First-principles data

| Crystal | Symmetry | Case | Theory | Remark | Result | experiment |
|---|---|---|---|---|---|---|
| Ag1 Ge1 Na1 S3 | P2<sub>1</sub> | - | DFT (PBE) | doubtful | harmonic mean of the directional hole effective masses 1.350 m_e | - |
| TiSnS4 | P3m1 | - | DFT-LDA | doubtful: the gap is so narrow that the bands may be inverted | harmonic mean of the directional hole effective masses 0.715 m_e | - |
| Ca3 F8 Zn1 | Cmmm | -3.6% biaxial (100) strain at constant perpendicular cell length | PBE+U | doubtful | harmonic mean of the directional hole effective masses 5.186 m_e | - |
| O4 Si1 Ti1 | P6<sub>3</sub>mc | fixed SnSiO<sub>4</sub> cell | r2SCAN+rVV10 | doubtful | harmonic mean of the directional hole effective masses 1.950 m_e | - |
| RbSnBr3 | Pm-3m | -0.5% biaxial strain in the (111) plane | DFT (PBE) | - | harmonic mean of the directional hole effective masses 0.061 m_e; strain-induced change in total energy 0.096 meV per atom; average in-plane stress (tensile positive) -0.097 GPa | - |
| O4 Te1 Zr1 | Cmmm | - | mBJ | - | harmonic mean of the directional hole effective masses 1.692 m_e | - |
| Ge1 N4 Si1 Zn2 | Pc | - | DFT (PBEsol) | - | harmonic mean of the directional hole effective masses 0.682 m_e | - |
| Ba1 O6 Pb1 Zr2 | Pmm2 | +3% biaxial (001) strain at constant perpendicular cell length | LAK | doubtful | harmonic mean of the directional hole effective masses 1.791 m_e | - |
| O2 Pb1 Se1 Zr1 | P4/mmm | pressure: 2.5 GPa | GLLB-SC | - | harmonic mean of the directional hole effective masses 0.189 m_e | - |
| Al3 Ga1 In2 N6 | Cm | +4.5% shear, axes [100] and [010] | PBE+D3 | doubtful | harmonic mean of the directional hole effective masses 1.144 m_e | - |
| Cu1 P2 | P2<sub>1</sub>/c | ε_[010] = +2.4%, uniaxial | DFT-LDA | doubtful | harmonic mean of the directional hole effective masses 0.415 m_e | - |
| N2 O1 Ti2 | Cmc2<sub>1</sub> | ε_[100] = +1%, uniaxial | DFT (PBEsol) | doubtful | harmonic mean of the directional hole effective masses 1.948 m_e | - |
| low clinoenstatite MgSiO<sub>3</sub> | - | +1.6% biaxial strain parallel to (010) | PBE+D3(BJ) | doubtful | harmonic mean of the directional hole effective masses 6.452 m_e | - |
| ScF3 | Pnma | on the lattice of YF3 | DFT (PBE) | doubtful | harmonic mean of the directional hole effective masses 4.127 m_e | - |
| alpha-B | - | -0.8% biaxial strain parallel to (10-10) | DFT-LDA | - | harmonic mean of the directional hole effective masses 0.283 m_e | unstrained B (β-rhombohedral, R-3m): hole mass 1.8 m_e |
| 24R-SiC | R3m | +3% biaxial strain in the (0001) plane | vdW-DF | - | harmonic mean of the directional hole effective masses 0.537 m_e | unstrained SiC (phase not stated): hole mass 1 m_e |
| CdHgS2 | R3m | on the lattice of MgHgS2 | GLLB-SC | - | harmonic mean of the directional hole effective masses 0.231 m_e | - |
| Mg1 O6 Sn5 | P4mm | - | SCAN | - | harmonic mean of the directional hole effective masses 1.312 m_e | - |
| Mo1 S2 Se2 W1 | Cm | -0.75% biaxial strain parallel to (100) | r2SCAN+D3(BJ) | - | harmonic mean of the directional hole effective masses 0.822 m_e; strain-induced change in total energy 1.896 meV per atom; average in-plane stress (tensile positive) -2.011 GPa | - |
| MgZnHf2O6 | R3 | - | DFT (PBEsol) | doubtful | harmonic mean of the directional hole effective masses 2.198 m_e | - |
| Mg1 Se4 Zn3 | Cm | - | DFT (PBE) | - | harmonic mean of the directional hole effective masses 0.322 m_e | - |
| Cd1 S1 Se1 Zn1 | P3m1 | - | DFT-LDA | - | harmonic mean of the directional hole effective masses 0.284 m_e | - |
| Hf2 O8 Ti1 Zr1 | P-42m | -2.4% biaxial strain parallel to (001) | DFT (PBEsol) | doubtful | harmonic mean of the directional hole effective masses 2.515 m_e | - |
| Al3 Ga1 P4 | P-43m | +0.8% biaxial strain parallel to (111) | r2SCAN+D4 | - | harmonic mean of the directional hole effective masses 0.330 m_e | - |